Computed values

r2SCAN+rVV10 run on hydroxylated (111) surface of bixbyite Y2O3 with 3.1 bridging OH groups per nm², following adsorption of 4.1 HCl per nm², lateral cell area of 1.94 nm² (remark: a rebuilt layer, which a real surface needn't reach) finished: total number of ruptured back bonds in the cell = 10
r2SCAN+rVV10 run on I/W(110) with 7.1 I atoms nm⁻² adsorbed on the originally clean surface, lateral cell area of 0.85 nm² finished: total number of ruptured back bonds in the cell = 0
r2SCAN+rVV10 run on initially clean, siloxane-terminated α-quartz SiO2(0001) with 0.7 O/nm² replaced by Cl (2 Cl per O), lateral cell area of 1.44 nm² (remark: a rebuilt layer, which a real surface needn't reach) finished: total number of ruptured back bonds in the cell = 1
r2SCAN+rVV10 run on initially clean amorphous HfO2 after adsorption of 15.1 HF/nm², lateral cell area of 1.20 nm² (remark: a rebuilt layer, which a real surface needn't reach; one patch of a glass that a learned potential made) finished: total number of ruptured back bonds in the cell = 19
r2SCAN+rVV10 run on (0001)-oriented GaN with OH (θ = 0.75) and H2O (θ = 0.25) preadsorbed on separate top Ga atoms, plus HCl adsorbed at an areal density of 7.6 × 10¹⁴ cm⁻², lateral cell area of 1.05 nm² (remark: a rebuilt layer, which a real surface needn't reach; the polar slab has an unscreened field; the starting surface has a lower form) finished: total number of ruptured back bonds in the cell = 8
r2SCAN+rVV10 run on initially bare ZrN(100), after adsorbing 4.8 H per nm², 0.84 nm² cell (remark: a rebuilt layer, which a real surface needn't reach) finished: total number of ruptured back bonds in the cell = 1
r2SCAN+rVV10 run on initially clean cubic TaN(100) after adsorption of 10.4 H atoms per nm², lateral cell area of 0.77 nm² (remark: a rebuilt layer, which a real surface needn't reach; the slab may be too thin; the starting surface has a lower form) finished: total number of ruptured back bonds in the cell = 8
r2SCAN+rVV10 run on Ge(111), with one H on each top Ge atom, after adsorbing 0.8 HF per nm², 1.25 nm² cell (remark: a rebuilt layer, which a real surface needn't reach) finished: total number of ruptured back bonds in the cell = 1
r2SCAN+rVV10 run on fluorine-modified In2O3(111) (bixbyite, bare starting surface, 3.4 substitutions/nm², each replacing one O with 2 F), lateral cell area of 1.78 nm² finished: total number of ruptured back bonds in the cell = 0